DFT results

* hydroxylated monoclinic HfO₂ (001) facet with 7.6 μ-OH groups per nm², C atom (in C3H8HfN; bonded to 3 H and N) of the adsorbed product of the step O-H* + (O)2Hf(NEtMe)2* → (O)3Hf(NEtMe)* + HNEtMe (earlier: Hf(NEtMe)4 binds at O-H and loses NEtMe as HNEtMe, then the grafted group loses NEtMe as HNEtMe to another O-H), areal coverage of 0.95 per square nanometer: r2SCAN on r2SCAN+rVV10 geometries (remark: the product may have lower forms) ground-state QTAIM charge of C 0.41 e, QTAIM charge of C in the presence of the core hole, including the hole's charge -0.73 e, Bader electron gain ΔN of the adsorbate in response to core ionization (overestimates the transferred charge) 0.17
* TiN(111), with a full layer of O in the places of the next N, and H on one O in three, C atom (in C8H27HfN4; bonded to 3 H and N; one of 8 alike) of reacted Hf(NMe2)4 (turned into C8H27HfN4 (with H3 from the slab, on O)), coverage 0.62 per nm²: r2SCAN on r2SCAN+rVV10 geometries (remark: an idealized termination; other products may be lower) ground-state QTAIM charge of C 0.27 e, CLS_max − CLS_min for C 1s over like atoms (initial state) 0.47 eV
* (101) face of alpha-cristobalite SiO₂ carrying 4.9 hydroxyls per square nanometre as single silanols, C atom (bonded to 3 H and C; one of 9 alike) of intact adsorbed Al(tBu)3, areal coverage of 0.61 per square nanometer: r2SCAN on r2SCAN+rVV10 geometries ground-state QTAIM charge of C -0.05 e, QTAIM charge of C in the presence of the core hole, including the hole's charge -1.13 e, Bader electron gain ΔN of the adsorbate in response to core ionization (overestimates the transferred charge) 0.05, CLS_max − CLS_min for C 1s over like atoms (initial state) 0.42 eV
* hydroxylated wurtzite ZnO(10-10), with 3.0 terminal OH, 3.0 bridging OH and 3.0 H2O per nm², C atom (in C4H10AlO; bonded to 3 H and Al) of the adsorbed product of the step O-H* + AlMe2(OiPr) → O-AlMe(OiPr)* + CH4, coverage 0.75 per nm²: r2SCAN on r2SCAN+rVV10 geometries (remark: the product may have lower forms) ground-state QTAIM charge of C -0.70 e, QTAIM charge of C in the presence of the core hole, including the hole's charge -1.34 e, Bader electron gain ΔN of the adsorbate in response to core ionization (overestimates the transferred charge) 0.10
* uncovered (111) face of copper, C atom (bonded to 2 H, N and C; one of 4 alike) of intact adsorbed SiH2(NEt2)2, areal coverage of 0.67 per square nanometer: r2SCAN on r2SCAN+rVV10 geometries ground-state QTAIM charge of C 0.38 e, QTAIM charge of C in the presence of the core hole, including the hole's charge -0.74 e, Bader electron gain ΔN of the adsorbate in response to core ionization (overestimates the transferred charge) 0.47, CLS_max − CLS_min for C 1s over like atoms (initial state) 0.30 eV
* bare β-Si₃N₄ (0001) surface, C atom (bonded to H, O and 2 C) of intact adsorbed AlMe2(OiPr), areal coverage of 0.67 per square nanometer: r2SCAN on r2SCAN+rVV10 geometries (remark: the surface is metastable, as it has a lower form; at best metastable, as a reacted form is lower) ground-state QTAIM charge of C 0.35 e, QTAIM charge of C in the presence of the core hole, including the hole's charge -0.62 e, Bader electron gain ΔN of the adsorbate in response to core ionization (overestimates the transferred charge) 0.17
* GaN(0001) with 75% OH and 25% H₂O on the top-layer Ga sites, C atom (in C5HF6O2, which has no bond to the surface; bonded to 3 F and C; one of 2 alike) of reacted hexafluoroacetylacetone (enol) (split into C5HF6O2 (with no bond to the surface) and H (on O)), areal coverage of 0.95 per square nanometer: r2SCAN on r2SCAN+rVV10 geometries (remark: the slab has an unscreened polarization field; the surface is metastable, as it has a lower form; other products may be lower) ground-state QTAIM charge of C 1.83 e, QTAIM charge of C in the presence of the core hole, including the hole's charge 0.89 e, Bader electron gain ΔN of the adsorbate in response to core ionization (overestimates the transferred charge) 0.07, CLS_max − CLS_min for C 1s over like atoms (initial state) 0.10 eV
* uncovered (110) face of tungsten, C atom (in C11H10Co2O5; bonded to O and Co, and to 3 W of the surface; one of 3 alike) of the adsorbed product of the step CCTBA → CO* + C11H10Co2O5* (CCTBA dissociates at its Co-C bond), areal coverage of 0.88 per square nanometer: r2SCAN on r2SCAN+rVV10 geometries (remark: the product may have lower forms) ground-state QTAIM charge of C 0.13 e, QTAIM charge of C in the presence of the core hole, including the hole's charge -0.51 e, Bader electron gain ΔN of the adsorbate in response to core ionization (overestimates the transferred charge) 1.07, CLS_max − CLS_min for C 1s over like atoms (initial state) 0.42 eV